Simulation summary

Within r²SCAN, Se$_{6}$Zn in #5 is found to have an inverse POP emission rate of hot holes of 26.3 fs, a hot-hole −dE/dt from polar LO-phonon emission of 0.397 eV/ps, an effective mass of hot holes of 0.752 m_0 and an inverse effective dielectric constant (1/ε$_{∞}$ − 1/ε_0) for carrier cooling of 0.0215.